Calculated properties

crystal	symmetry	case	functional	remark	result
(02-21) intermetallic FeGa surface	#166	Fe-terminated, with Ga beneath and, on the other side, Ga-terminated, with 2 Fe beneath	DFT-r2SCAN	-	average surface formation energy 1.60 J m-2; average isotropic surface stress (positive = tensile) 1.8 N/m
(31-3) CrAsS4 surface	#12	terminated by S (out of CrAsS4), with CrAsS3 (out of CrAsS4) and CrAsS4 beneath	r2SCAN+rVV10	-	average surface stress (fxx + fyy)/2 (positive in tension) -0.3 N/m
Y6SeO12	#148	Zr-on-Y substitution, assuming phase equilibrium with the bulk decomposition products	r2SCAN with HSE06 band edges	further charges may be stable	defect formation energy at mid-gap 0.51 eV
Cu2BeSiTe4	#121	Ni-on-Cu substitution, growth conditions giving the lowest defect formation energy	r2SCAN+rVV10 with HSE06 band edges	-	ΔEf(q = +1) with the Fermi energy at the VBM 1.25 eV; ΔEf(q = 0) with the Fermi energy at the VBM 1.35 eV; ΔEf(q = -1) with the Fermi energy at the VBM 2.11 eV
Y2O2(SO4)	#15	(310) face, O-terminated, with 4 O beneath, from the bulk band edges	DFT-r2SCAN	-	electron affinity 1.5 eV
(010) C16H26Cu2N4O12 surface	#2	H-terminated, with O (out of HO), 2 H, HO (out of H2O), 4 H (out of 6 H), C, HO (out of H2O) and H beneath, from the bulk band edges	r2SCAN+rVV10	-	VBM depth below vacuum 5.1 eV
hexagonal La2O3	#164	defect pair of a Zr-on-La substitution and a Ge-on-La substitution	DFT-HSE06	shallow levels aren't counted	min. stable charge state -2 e
(011) intermetallic ErZn2 surface	#74	ErZn-terminated, with Zn beneath	DFT-r2SCAN	-	work function φ 3.5 eV
orthorhombic YF3	-	Sn diffusing interstitially, q=0	DFT-HSE06	-	migration energy (Em) parallel to [0 1 0] 0.82 eV
cubic Y2O3	Ia-3	Al on Y's site next to N on O's site	PBE0	-	binding energy of the complex for Al_{Y} (q = 0) + N_{O} (q = +4) → (Al_{Y}-N_{O}) (q = +4) (positive = bound) 2.18 eV; binding energy of the complex for Al_{Y} (q = 0) + N_{O} (q = +3) → (Al_{Y}-N_{O}) (q = +3) (positive = bound) 2.33 eV; binding energy of the complex for Al_{Y} (q = 0) + N_{O} (q = +2) → (Al_{Y}-N_{O}) (q = +2) (positive = bound) 1.67 eV; binding energy of the complex for Al_{Y} (q = 0) + N_{O} (q = 0) → (Al_{Y}-N_{O}) (q = 0) (positive = bound) 0.63 eV; binding energy of the complex for Al_{Y} (q = 0) + N_{O} (q = -1) → (Al_{Y}-N_{O}) (q = -1) (positive = bound) 0.28 eV
Rb2S5 (rubidium sulfide)	#19	(011) face, terminated by Rb (out of Rb2S2), with a half-occupied layer of S, RbS2 (out of Rb2S2) and S beneath, from the bulk band edges	r2SCAN+rVV10	-	electron affinity 1.7 eV
W2MoSe6 (tungsten molybdenum selenide)	#187	Se-on-Mo antisite defect	r2SCAN+rVV10 with HSE06 band edges	-	unpaired electron count at charge +1 1; unpaired electron count at charge 0 0.00; unpaired electron count at charge -1 1; unpaired electron count at charge -2 0.00